DFT results

formula & symmetry & case & functional & remark & result \\
\hline
reaction Ti(CH3)Cl3* + Al* → Ti(CH3)Cl2* + AlCl* on Al-terminated γ-TiAl(110) & - & - & harmonic transition-state theory on RPBE//rev-vdW-DF2 & - & log10 of the forward rate constant in s⁻¹ (200 °C, per site at unit coverages) 9.6; log10 of the forward rate constant in s⁻¹ (300 °C, per site at unit coverages) 10.1; log10 of the forward rate constant in s⁻¹ (400 °C, per site at unit coverages) 10.5 \\
tetragonal (P42/nmc) Hf0.5Zr0.5O2 with Al on 6.25% of the cation sites and compensating vacancies on 1.56% of the O sites & - & clamped to the polar phase's (001) plane at -2% biaxial strain, in its own lowest orientation, one quasi-random Hf15Zr15Al2O63 cell & r2SCAN+rVV10 & - & density 8.238 g/cm³; effective polar phonon frequency 225 cm-1 \\
amorphous WO3 with 4.1 OH per nm² (a model of tungsten's native oxide) & - & tetrakis(dimethylamido)hafnium adsorbed on a full inhibitor layer of acetic acid (bound by AcOH + OH* → C2H3O2* + H2O; 3.4 per nm²), less one molecule per cell,, 1.46 nm² cell & r2SCAN+rVV10 & one patch of a glass that a learned potential made & shortest distance from the molecule's N to the surface's W 2.20 Å; shortest distance from the molecule's Hf to the surface's O 2.22 Å; height of the precursor's Hf above the undisturbed layer's top heavy atom 0.6 Å; net Bader charge of the adsorbed molecule 0.30 e \\
low quartz (SiO2) & - & Er replacing Si (Er_Si) & r2SCAN with HSE06 band edges + a polaron self-interaction correction & such peaks were too low in GaN; this method missed its lab check on levels & emission peak if radiative (electron capture at charge 0) 3.95 eV \\
amorphous In-Ga-Zn oxide (In:Ga:Zn = 1:1:4) & - & O atom (bonded to 1 In, 1 Ga and 1 Zn; 2.98 Å from the defect) at an O vacancy holding one H (charge -1; as H on metal; the missing O was bonded to 1 Ga and 2 Zn; nearest metals Ga at 1.9 Å, Zn at 2.0 Å, Zn at 2.5 Å, Zn at 3.5 Å and Zn at 3.6 Å) & DFT-r2SCAN & such values missed their lab check; a learned potential made the glass; metals trap two of the electrons, and in HSE06 such forms are almost never as stable as charge +1; includes a lasting rearrangement of the glass & quadrupole coupling C_Q of ¹⁷O -4.06 MHz; field-gradient asymmetry η 0.54 \\
electron-induced dipolar dissociation of gaseous GeH(OH)3 into H⁻ and Ge(OH)3⁺ & - & - & B2GP-PLYP-D3(BJ)//ωB97X-D3(BJ) & not checked against measurements & thermochemical threshold energy at 0 K 10.60 eV \\
In-Ga-Zn oxide (amorphous, 5:1:6 metal atomic ratio) & - & In atom (bonded to 5 O; 2.56 Å from the defect) at an O vacancy holding one H (charge +1; as H on metal; the missing O was bonded to 3 In; nearest metals In at 2.1 Å, In at 2.3 Å, In at 2.6 Å, In at 2.9 Å and In at 3.3 Å) & HSE06 on r2SCAN geometries & such values missed their lab check, which had only other elements; a learned potential made the glass & quadrupole coupling C_Q of ¹¹⁵In -246 MHz \\
dangling bond on a silicon atom with two nitrogen and one oxygen nearest neighbors, in the vicinity of the Si4O5N2/Si(001) interface & - & distance from interface 1 into the amorphous Si4O5N2: 1.9 Å & DFT-r2SCAN & one site in one model; shallow levels aren't counted & stable charge with the Fermi level at the VBM of Si 1 e; stable charge with the Fermi level at the CBM of Si 0.00 e \\
gas-phase reaction Zr(nPr)(OMe)3 → Zr(OMe)3 + nPr & - & - & PBE0-D3(BJ) & not checked against measurements & bond dissociation enthalpy at 298 K 266.9 kJ/mol; reaction entropy at 298 K and 1 bar 193 J/(mol K) \\
reaction Ti(N(CH3)2)3Cp(NH)* + H* → Ti(N(CH3)2)2Cp(NH)* + HN(CH3)2* on N/Ti-terminated TiN(100) & - & - & RPBE//rev-vdW-DF2 & a lower path, on which other bonds change too, may exist & activation barrier from the separately adsorbed reactants 0.55 eV \\
Mo(321) with adsorbed NH2N & - & - & optB88-vdW//rev-vdW-DF2 & the same calculation in rev-vdW-DF2 missed its lab check & formation energy (against NH3(g) and H2(g)) -0.24 eV \\
gaseous Mo(EtCp)(CO) & - & name: carbonyl(ethylcyclopentadienyl)molybdenum & ωB97M-V without VV10//ωB97X-D3(BJ) & - & dipole moment 3.47 D \\
bixbyite Sc2O3 & - & N replacing O adjacent to an O vacancy (N_O–V_O), q = -1 & DFT-r2SCAN & such values missed their lab check & initial-state O 1s binding-energy shift from the perfect crystal (one atom 4.0 Å from the defect's centre) -0.10 eV; initial-state O 1s binding-energy shift from the perfect crystal (one atom 4.1 Å from the defect's centre) -0.29 eV; initial-state O 1s binding-energy shift from the perfect crystal (one atom 4.2 Å from the defect's centre) -0.17 eV \\
RuTa & P4/mmm & relaxed using the r2SCAN functional & LAK + Boltzmann transport with a constant mean free path & not checked against measurements; the lattice has imaginary phonons at 295 K in one or more functionals & transverse orbital magnetoresistance Δρ/ρ (averaged over three axes, with field times mean free path at 100 T nm) 0.40 %; transverse orbital magnetoresistance Δρ/ρ (averaged over three axes, with field times mean free path at 1000 T nm) 18 %; longitudinal orbital magnetoresistance Δρ/ρ (averaged over three axes, with field times mean free path at 100 T nm) 0.18 %; longitudinal orbital magnetoresistance Δρ/ρ (averaged over three axes, with field times mean free path at 1000 T nm) 6.9 % \\
gas-phase reaction Ge2H6 → GeH2 + GeH4 & - & - & CCSD(T)//PBE0-D3(BJ) & not checked against measurements & reaction enthalpy at 298 K 177.0 kJ/mol \\
wurtzite Al0.67Sc0.33N alloyed with B at 16.7% of the cation sites & - & (0001) film, -2% epitaxial strain, one Al24Sc16B8N48 SQS supercell & DFT (LDA) & the same calculation in r2SCAN+rVV10 missed its lab check & optical permittivity perpendicular to c 5.79; optical permittivity along c 5.89 \\
β-Ga2O3 & - & interstitial C atom (C_i), μ_tot(q = +2) = 0 μB, μ_tot(q = +1) = 1 μB & DFT-r2SCAN & one charge is never the lowest (negative U); the host also self-traps holes; such barriers missed their lab check, and real ones can be far lower & classical capture barrier from the configuration-coordinate curves (hole capture at charge +1) 0.40 eV \\
AlRe2 & I4/mmm & Al–vacancy pair on the Re sublattice & RPBE & not checked against measurements & binding energy (positive if they attract) (Re vacancy and Al on Re's site) 0.94 eV \\
diamond cubic Si & - & In at a substitutional site adjacent to a single vacancy (In_Si–V_Si), charge -2, spin 1/2, about C2h symmetry, nucleus: In with 6 Si at 2.81 to 2.83 Å, part of the defect, 2.83 Å from the atom with the most spin & r2SCAN on HSE06 geometries & the isotropic part lacks core polarization; in a test radical the isotropic part was over 25% off the all-electron value & isotropic ¹¹⁵In hyperfine coupling a -269 MHz; axial ¹¹⁵In hyperfine coupling b (A∥ = a + 2b) 5.93 MHz \\
K in place of Li at the 180° domain wall on (11-20) in R3c LiNbO3 & - & the Y wall, charge 0, defect at (0.25, 0.25, 0.25) of the non-polar parent's rhombohedral cell, one defect per 82 Å² of wall & LDA on r2SCAN+rVV10 geometries & not checked against measurements & barrier for the wall to step through the defect (easier direction) 0.056 eV; barrier for the wall to step through the defect (harder direction) 0.145 eV; highest overall climb for the wall to pass the defect (easier direction) 0.277 eV; highest overall climb for the wall to pass the defect (harder direction) 0.280 eV; barrier for the same area of wall without the defect 0.141 eV \\
dissociation of adsorbed CH3C(O)CHO into adsorbed CH3C(CH)O and O on Cu(111) & - & - & optB88-vdW//rev-vdW-DF2 & the same calculation in rev-vdW-DF2 missed its lab check & activation barrier from the adsorbed reactant 1.44 eV; energy of the transition state relative to the gas-phase reactant 0.27 eV \\
dissociation of adsorbed CH3CH2CHC into adsorbed CH2CH2CHC and H on Ru(0001) & - & - & harmonic transition-state theory on rev-vdW-DF2 & this method missed its lab check on barriers & log10 of the forward rate constant in s⁻¹ (200 °C) 6.8; log10 of the forward rate constant in s⁻¹ (300 °C) 7.8; log10 of the forward rate constant in s⁻¹ (400 °C) 8.5; log10 of the backward rate constant in s⁻¹ (300 °C, per site at unit coverages) 6.4 \\
unmodified α-Al2O3(0001) surface & - & reaction Al* + TaCl5(g) → [1 Ta in Al's place, with 2 Cl adsorbed]* + AlCl3(g) at a top Al atom (originally bonded to 3 O), A = 1.37 nm² per surface cell & RPBE//r2SCAN+rVV10 & not checked against measurements & reaction energy of the conversion -2.12 eV \\
amorphous Y2Si2O7 & - & reaction Y-O + HF → Y-F + H-O of one molecule with one Y-O bond, lowest found in a search over such bonds & r2SCAN+rVV10 & this method missed its lab check on reaction energies; a learned potential made the glass; the search is unsure in glasses with a metal; the attacked bond doesn't fully break & reaction energy (from the free gas and the empty glass, negative if favourable) -2.31 eV \\